First-principles data

clean Cu(111), reaction C4H10O3P* + H2 → BuPO3H2 + H* at a full inhibitor layer of butylphosphonic acid (bound by BuPO3H2 → PC4H10O3* + ½ H2; 5.4 per nm²), in-plane cell area 1.48 nm², pressure of the gas 10 Pa by transition-state theory on optB88-vdW//r2SCAN+rVV10 (remark: r2SCAN+rVV10 missed its lab check on layers' densities and losses; includes a rearrangement of the surface; other bonds change too; the saddle may be that of another motion; the top comes before the co-reactant splits) → log10 of net reaction events per site per second at 150 °C, disregarding competing reactions -10.3, log10 of net reaction events per site per second at 250 °C, disregarding competing reactions -7.5, log10 of net reaction events per site per second at 350 °C, disregarding competing reactions -5.8, log10 of net reaction events per site per second at 450 °C, disregarding competing reactions -4.5
clean W(110), reaction Hf(NMe2)4 → Hf(NMe2)3* + NMe2* (Hf(NMe2)4 = tetrakis(dimethylamido)hafnium) at a full inhibitor layer of ethanethiol (bound by EtSH → C2H5S* + ½ H2; 6.1 per nm²), less one molecule per cell,, 1.48 nm² of surface per supercell by rev-vdW-DF2//r2SCAN+rVV10 (remark: not checked against measurements) → energy of the adsorbed products relative to the separated reactants 0.89 eV
wurtzite-structure GaN with 25% of its cation sites occupied by Sc, (0001) monodomain film, in-plane biaxial strain +3%, a single quasi-random Ga$_{36}$Sc$_{12}$N$_{48}$ configuration by r2SCAN+rVV10 (remark: not checked against measurements) → stiffness coefficient C11 268 GPa, stiffness coefficient C12 113 GPa, stiffness coefficient C13 108 GPa, stiffness coefficient C33 210 GPa, stiffness coefficient C44 93 GPa
Bi5/Ta(110), most favorable stacked or standing-up configuration by r2SCAN+rVV10 → minimum Bi-Bi interatomic distance in the cluster 2.82 Å, nearest-neighbour distance to surface Ta 2.82 Å, Σq_Bader over the cluster atoms -1.40 e, net spin magnetisation of the cluster by Hirshfeld partitioning 0.0 Bohr magnetons, adhesion energy relative to the free cluster frozen in its supported geometry (positive = bound) 9.82 eV
InP (F-43m) with 6.25% of the P atoms replaced by Si (1.2×10²¹ cm⁻³), ordered doping with neutral centers, lattice parameters constrained to undoped r2SCAN+rVV10 values, excluding spin-orbit coupling by HSE06 on r2SCAN geometries (remark: not checked against measurements) → spectral weight retained by the unfolded band at E$_{F}$ 68 %, Si character of the band at the Fermi surface 11 %, pre-doping band weight on the replaced atom at E$_{F}$ 4.6 %
anatase TiO2 in I41/amd, interstitial Al by DD-RSH-CAM (remark: a lower state may be missing; this method missed its lab check on levels) → emission bandwidth at 300 K for hole capture by a center of charge +2 0.77 eV
wurtzite Al0.67Sc0.33N with Zn on 6.25% of the cation sites and compensating vacancies on 2.08% of the N sites, stress-free, one quasi-random Al29Sc16Zn3N47 cell, single domain by HSE06 (remark: not checked against measurements) → e$_{33}$ 2.52 C/m2, e$_{31}$ -0.66 C/m2, e$_{15}$ -0.25 C/m2, e$_{31}$,eff of a substrate-clamped thin film -2.26 C/m2
CCl + H⁻ channel of DEA to gaseous CHCl by B2GP-PLYP-D3(BJ)//ωB97X-D3(BJ) (remark: not checked against measurements; a ground state's spin is unsure) → thermochemical threshold at 0 K 2.74 eV
HfO$_{2}$:Al (Pca2₁, 6.25% cation-site substitution, 1.56% of O sites vacant for charge balance), (001) epitaxial film, biaxial strain of -2%, alloy modelled by one Hf$_{30}$Al$_{2}$O$_{63}$ SQS, spatially uniform switching by oxygen transit through the metal planes, via Pbcm by r2SCAN+rVV10 → mean anion travel with respect to the cation sublattice 0.724 Å, average dynamical charge per anion along the switching path -1.98 e
vanadium aluminum carbide MAX phase in P6$_{3}$/mmc, J ⟂ [11-20] within the (0001) surface plane, single crystal, Fuchs-Sondheimer-type diffuse surfaces with p = 0 by r2SCAN + a Boltzmann size-effect model (remark: not checked against measurements; its bulk resistivity comes from a calculation that missed its lab check) → square-wire resistivity at 295 K and 5 nm linewidth 28.1 μΩ cm, square-wire resistivity at 295 K and 10 nm linewidth 21.0 μΩ cm, square-wire resistivity at 295 K and 20 nm linewidth 17.3 μΩ cm
gas-phase dissociation AlCl2(NHtBu) → AlCl2 + NHtBu by B2GP-PLYP-D3(BJ)//ωB97X-D3(BJ) (remark: not checked against measurements) → D_0 4.30 eV
gas-phase dissociation VCp → V + Cp by CCSD(T)//ωB97X-D3(BJ) (remark: not checked against measurements; a ground state's spin is unsure) → D_0 3.72 eV
the reaction CH2CO* → CH2* + CO* on Mo(110) by harmonic transition-state theory on RPBE//rev-vdW-DF2 → base-10 logarithm of the forward reaction rate constant in s⁻¹ at 200 °C 6.7, base-10 logarithm of the forward reaction rate constant in s⁻¹ at 300 °C 7.9, base-10 logarithm of the forward reaction rate constant in s⁻¹ at 400 °C 8.7, 300 °C reverse rate constant per site at unit coverages, log10(k/s⁻¹) 4.0, log10 γ at 300 °C, γ = reaction probability per gas-surface collision 0.0
reaction SiCl(OH)(g) + e⁻ → SiCl⁺(g) + OH⁻(g) + e⁻ by ωB97M-V//ωB97X-D3(BJ) (remark: not checked against measurements) → thermochemical threshold at 0 K 10.79 eV
dissociative attachment of a free electron to an isolated LuI molecule producing Lu and I⁻ by B2GP-PLYP-D3(BJ)//ωB97X-D3(BJ) (remark: not checked against measurements; an atom's spin-orbit lowering may be too small) → thermochemical threshold at 0 K 1.31 eV
ferroelectric orthorhombic zirconia, substitutional P on the O site, 4a site, nearest neighbours 3 Zr + 1 O, d$_{avg}$ = 2.23 Å by r2SCAN with HSE06 band edges (remark: such peaks were too low in GaN; this method missed its lab check on levels) → peak emission energy E$_{em}$ for hole capture at charge -1 (if radiative) 2.19 eV
amorphous-phase Ga$_{2}$O$_{3}$, Ga atom (bonded to 5 O; 3.35 Å from the defect) at interstitial H (charge +1; as a hydroxyl; nearest metals Ga at 2.4 Å, Ga at 2.6 Å, Ga at 2.6 Å, Ga at 3.1 Å and Ga at 3.4 Å) by r2SCAN (remark: such values missed their lab check; a learned potential made the glass; includes a lasting rearrangement of the glass) → ⁷¹Ga quadrupolar coupling constant C_Q -7.1 MHz, asymmetry parameter η of the electric field gradient tensor 0.44
hexagonal Ga$_{4}$YLi in P-6m2, structure optimized with r2SCAN by r2SCAN + Boltzmann transport with a constant relaxation time (remark: this method missed its lab check on Hall coefficients for a constant mean free path; the mean Hall coefficient's sign depends on the scattering that is assumed) → ordinary Hall effect (OHE) coefficient in a weak a-axis magnetic field at 295 K (negative for electrons) 0.800 ×10⁻¹⁰ m³/C, initial slope dρ_H/dB of the ordinary Hall resistivity at 295 K for B ∥ c (negative if electron-like) 86.4 ×10⁻¹⁰ m³/C, direction-averaged ordinary low-field Hall coefficient R$_{H}$ at 295 K (negative for electrons) 29.3 ×10⁻¹⁰ m³/C
amorphous Al2O3 with 7.2 OH per nm², reaction O-H* + MoF6 → O-MoF5* + HF at a full inhibitor layer of bis(dimethylamino)dimethylsilane (bound by SiMe2(NMe2)2 + H* → SiC4H12N* + C2H7N; 1.8 per nm²), less one molecule per cell,, 1.11 nm² cell by optB88-vdW//r2SCAN+rVV10 (remark: not checked against measurements; one patch of a glass that a learned potential made; the slab has a lower form) → transition-state energy referenced to the reactants at infinite separation -0.61 eV, transition-state energy relative to the adsorbed state 0.49 eV, inhibitor-induced shift in transition-state energy (inhibited minus uninhibited surface, each at its best site) 0.32 eV, energy of the adsorbed products relative to the separated reactants -1.73 eV, reaction energy from the separated reactants to the separated products -1.22 eV
an adlayer of acac on Co/Si-terminated CoSi2(110), 1.62 nm² cell, acac: acetylacetonate by RPBE//rev-vdW-DF2 (remark: not checked against measurements; lies above a mixture of thinner and denser layers in rev-vdW-DF2) → adsorbate formation energy, averaged over all adsorbates at 4.3/nm², with respect to CH$_{4}$(g), H$_{2}$O(g) and H$_{2}$(g) 7.41 eV
an isolated pair of neutral Sc and Sb atoms, lowest electronic state found by scalar-relativistic r2SCAN → highest occupied one-electron energy level at an internuclear separation of 0.25 Å -2.84 eV, highest occupied one-electron energy level at an internuclear separation of 0.3 Å -4.57 eV, highest occupied one-electron energy level at an internuclear separation of 0.35 Å -4.61 eV, highest occupied one-electron energy level at an internuclear separation of 0.4 Å -4.55 eV, highest occupied one-electron energy level at an internuclear separation of 0.45 Å -4.43 eV, highest occupied one-electron energy level at an internuclear separation of 0.5 Å -3.72 eV
CrB-type scandium monosilicide by RPBE//rev-vdW-DF2 → enthalpy of formation at 298 K (harmonic approximation) -0.808 eV per atom
the gas-phase dissociation PS2⁺ (rearranged) → PS + S⁺ by ωB97M-V//ωB97X-D3(BJ) (remark: not checked against measurements) → ΔE$_{diss}$(0 K) 5.22 eV
wz-CoO(0001) with 5.7 bridging OH nm⁻², as a model of the native oxide on cobalt, tricarbonyl(trimethylenemethane)ruthenium adsorbed on a full inhibitor layer of acetylacetone (enol) (bound by Hacac + OH* → C5H7O2* + H2O; 2.8 per nm²), less one molecule per cell,, 1.40 nm² of surface per supercell by transition-state theory on optB88-vdW//r2SCAN+rVV10 (remark: not checked against measurements; this method nearly closes the oxide's gap; with estimated vibrations) → Arrhenius activation energy E$_{a}$,des for desorption of the intact molecule, T = 250 °C 0.67 eV, log10 of the first-order rate constant for molecular desorption in s⁻¹ at 150 °C 9.5, log10 of the first-order rate constant for molecular desorption in s⁻¹ at 250 °C 11.1, log10 of the first-order rate constant for molecular desorption in s⁻¹ at 350 °C 12.1